Calculations on the neutral H interstitial in RhPd3Te6 (R3, no. 146) (30-atom supercell) with DFT (r2SCAN) yield a DOS near EF (about ±0.4 eV) of 0.501 states/eV per atom.
Calculations on a neutral Al vacancy in LaPt3Al2 (P6/mmm) (36-atom cell) with r2SCAN+SOC yield a DOS near EF (about ±0.4 eV) of 0.369 states/eV per atom.
With HSEsol, we obtain for Hf2ZrC3 (C2/m, no. 12) a DOS near EF (about ±0.4 eV) of 0.105 states/eV per atom.
Calculations on Mn3IrPt11Ga (P4mm) with DFT (PBEsol) yield a DOS near EF (about ±0.4 eV) of 0.765 states/eV per atom, a degree of spin polarisation around EF of 33.08 % and a maximum site-projected spin moment of 3.743 Bohr magnetons.
With DFT-LDA, we obtain for Zr replacing Cr in AlB2-type CrB2 (1-in-8 replacement) a DOS near EF (about ±0.4 eV) of 0.645 states/eV per atom, a degree of spin polarisation around EF of 36.04 %, a total spin moment per cell of 8.462 Bohr magnetons and a maximum site-projected spin moment of 1.269 Bohr magnetons.
With DFT (r2SCAN), we obtain for Zr replacing Ta (10-fold site) in Ta2RuSi2 (C2/m, no. 12) (1-in-12 replacement) a DOS near EF (about ±0.4 eV) of 0.443 states/eV per atom.
Calculations on a neutral Mo vacancy defect in Nb2W2MoC5 (P3m1, no. 156) (40-atom supercell) with DFT (PBEsol) yield a DOS near EF (about ±0.4 eV) of 0.403 states/eV per atom.
With hybrid DFT (HSE06), we obtain for Sb replacing W in WP2 (C2/m, no. 12) (1-in-12 replacement) a DOS near EF (about ±0.4 eV) of 0.262 states/eV per atom.
With DFT (r2SCAN), we obtain for Mg replacing In (site 2 of 2) in Ti2In5 (P4/mbm, no. 127) (1-in-20 replacement) a DOS near EF (about ±0.4 eV) of 0.660 states/eV per atom.
With DFT (r2SCAN), we obtain for Sc6PtSeS (P-6, no. 174) a DOS near EF (about ±0.4 eV) of 0.976 states/eV per atom, a largest normal-mode wavenumber at the simulation cell's Brillouin-zone center of 275.9 1/cm and an E_mix (ref. Sc6PtSe2 and Sc6PtS2, both P-62m) of 1.478 meV atom⁻¹.
With DFT (r2SCAN), we obtain for SrPt5Sb (P-1, no. 2) a DOS near EF (about ±0.4 eV) of 0.597 states/eV per atom.
With DFT (PBEsol), we obtain for Y3IrPd2Al3 (P31m, no. 157) a DOS near EF (about ±0.4 eV) of 0.701 states/eV per atom.
Calculations on a neutral Mo-on-Al antisite (next to 7 Mo and 5 Nb) in Nb5Mo7Pt2Al2 (Pm) (32-atom cell) with DFT (r2SCAN) yield a DOS near EF (about ±0.4 eV) of 0.834 states/eV per atom.
With DFT (r2SCAN), we obtain for Cu3SbTe4 (Fmm2) a DOS near EF (about ±0.4 eV) of 0.343 states/eV per atom.
With DFT-LDA, we obtain for TiSiGe (Fdd2, no. 43) a DOS near EF (about ±0.4 eV) of 0.381 states/eV per atom.
With DFT (PBEsol), we obtain for a neutral Zr-on-Nb antisite in ZrTi4NbN6 (P3m1) (48-atom cell) (remark: doubtful: the cells may differ in a second way, such as a distortion that only some of them made, so their differences needn't come from the stated change) a DOS near EF (about ±0.4 eV) of 0.396 states/eV per atom.